Calculations on a Se_O center in Hf₂O (hafnium oxide) (space group Pnnm, No. 58) (1 in 8) with HSE06 yield a DOS within ~0.4 eV of EF of 0.243 states/eV per atom.
Calculations on a neutral Va_Ni center in CoPtNiSi₆ (cobalt platinum nickel silicide) (space group P3m1, No. 156) (36-atom cell) with r2SCAN yield a DOS within ~0.4 eV of EF of 0.219 states/eV per atom.
Calculations on the (110) facet of CoPS (cobalt phosphosulphide) (space group Pmn2₁, No. 31) (13.3 Å film) with r2SCAN yield a mean distance to the closest neighbouring atom of 2.163 Å, a film thickness (nucleus to nucleus) of 11.59 Å and a closest atom–atom distance of 2.109 Å.
With MACE-MPA-0 (machine-learned potential), we obtain for intermetallic RhCo₅Ir₃ (space group Imm2, No. 44) a bulk modulus B of 248 GPa.
Calculations on Pb substituting for Sr in BaSrNCl (space group R3m) (1 in 7) with r2SCAN yield a unit-cell edge length a of 3.962 Å, a unit-cell edge length c of 22.30 Å, a mean dopant-site bond length (CN = 3) of 2.497 Å and a relative change in volume per atom of -0.058 %.
Calculations on the (100) facet of intermetallic TaRh (space group Pmma, No. 51) (6.8 Å film) with HSE06 (remark: doubtful: it includes the strain energy of another functional's geometry) yield a surface formation energy of 2.62 J m⁻².
Calculations on the (110) surface of V5CoPt4 (space group P4/mmm) (7.5 Å film) with r2SCAN yield a mean distance to the closest neighbouring atom of 2.532 Å, a film thickness (nucleus to nucleus) of 5.683 Å and a closest atom–atom distance of 2.329 Å.
With r2SCAN, we obtain for the (112̄0) facet of intermetallic La₂Sc₃ (space group R3̄m, No. 166) (6.8 Å film) a work function Φ of 2.95 eV.
Calculations on the (100) facet of Cu₃InSe₄ (copper indium selenide) (space group I4̄2m, No. 121) (14.0 Å film) with r2SCAN yield a surface formation energy of 0.75 J m⁻².
With PBEsol, we obtain for an Ir_Si center in cubic monocalcium silicate perovskite (1 in 7) a total spin magnetic moment of the cell of 1 μB and a largest local magnetic moment (spin contribution) of 0.438 μB.
With r2SCAN, we obtain for the (112̄0) facet of intermetallic RhAl₃ (space group P6₃/mmc, No. 194) (6.4 Å film) a theoretical electronic band gap of 0.00 eV.
With HSE03, we obtain for N₄Si₂Sn (space group Pm, No. 6) a theoretical electronic band gap of 3.34 eV.
With TASK, we obtain for K₂SbScTe₄ (space group P2/m, No. 10) a theoretical max. energy gap near EF of 1.843 eV and a theoretical highest occupied to lowest unoccupied eigenvalue gap of 1.843 eV.
With r2SCAN, we obtain for a neutral Zn vacancy in Pd9AgZn2 (space group P4/mmm) (48-atom cell, from the pure elements) an energy of formation of 2.52 eV.
With HSE06, we obtain for the (100) facet of Ni₄Zn₃Ge (nickel zinc germanide) (space group I4/mmm, No. 139) (5.7 Å film) a DOS within ~0.2 eV of EF of 0.339 states/eV per atom.
With PET-MAD-S 1.6 (machine-learned potential), we obtain for HfWSi (space group Pnma) a ΔHf of -0.67 eV/atom.
Calculations on a neutral Ga_La center in LaAu₂GaSi (lanthanum gold gallium silicide) (space group P4/nmm, No. 129) (40-atom cell) with OFR2 yield a DOS within ~0.4 eV of EF of 0.400 states/eV per atom.
Calculations on intermetallic Mn₅Rh (space group P6̄2m, No. 189) with PBEsol yield a lowest zone-center optical phonon frequency (negative if imaginary) of 178.8 cm^-1.
With TASK, we obtain for NiCl₂ (nickelous chloride) (space group P6₃mc, No. 186) a total magnetic moment per atom of 0.67 Bohr magnetons per atom.
Calculations on LaCu2Ag2Si2 (space group P2/m) with r2SCAN yield a cell volume per atom of 17.3 A^3/atom.
With PBEsol, we obtain for the (100) facet of AuTlS₂ (gold thallium sulfide) (space group P4/mbm, No. 127) (11.1 Å film) an EA of 5.00 eV.
With PBEsol+DMFT, we obtain for a Ti_Pd center in delta-Al₃Pd₂ (1 in 18) a largest screened d-shell local moment in the paramagnetic phase of 0.500 μB and a maximum equal-time d-shell moment of 1.759 μB.
With AM05, we obtain for AgCl (space group R3m) a theoretical max. energy gap near EF of 1.241 eV and a theoretical highest occupied to lowest unoccupied eigenvalue gap of 1.241 eV. In the lab, AgCl (Fm-3m) shows a band gap of 3.33 eV.
Calculations on an As_Au center in A15 AuV₃ (space group Pm3̄n, No. 223) (1 in 8) with r2SCAN yield a unit-cell edge length a of 4.824 Å, a mean dopant-site bond length (CN = 12) of 2.618 Å and a relative change in volume per atom of -0.979 %.
Calculations on HfWC (hafnium tungsten carbide) (space group P31m, No. 157) with LDA (VWN) yield a DOS within ~0.4 eV of EF of 0.490 states/eV per atom.
With r2SCAN, we obtain for the (100) surface of MgRh2Zn2 (space group P4/mbm) (3.4 Å film) a mean distance to the closest neighbouring atom of 2.516 Å, a film thickness (nucleus to nucleus) of 2.848 Å and a closest atom–atom distance of 2.499 Å.
Calculations on a neutral O vacancy (site 1 of 3) in CaRuBi2O8 (space group P2/m) (24-atom cell) with SOGGA yield a DOS within ~0.4 eV of EF of 0.444 states/eV per atom.
With PBEsol, we obtain for the (100) facet of ordered Sc₀.₂₅In₀.₅Al₀.₂₅N (space group I4̄, No. 82) (12.0 Å film) a VBM depth below vacuum of 5.29 eV.
Calculations on the (001) facet of intermetallic Au₃Ag₄In₂ (space group C2/m, No. 12) (8.2 Å film) with r²SCAN+SOC (remark: doubtful: it includes the strain energy of another functional's geometry) yield a surface formation energy of 1.04 J m⁻².
With HSE06, we obtain for the (112̄0) facet of ordered Mg₀.₄Zn₀.₆Se₀.₄Te₀.₆ (space group R3m, No. 160) (4.3 Å film) a surface formation energy of 0.24 J m⁻².
Calculations on the (110) facet of CHfNTi (space group P4/mmm, No. 123) (8.8 Å film) with BLYP yield a DOS within ~0.2 eV of EF of 0.245 states/eV per atom.
Calculations on Ca2MgMoO6 (space group Fm-3m) with PBEsol yield an isotropic shear modulus μ (Hill approximation) of 80.53 GPa, a Young's modulus (Voigt–Reuss–Hill average) of 204.7 GPa, an elastic stiffness constant C11 of 280.1 GPa, an elastic stiffness constant C12 of 83.22 GPa, an elastic stiffness constant C44 of 70.39 GPa and a highest phonon frequency at q = 0 for the cell used in the calculation of 876.3 cm^-1.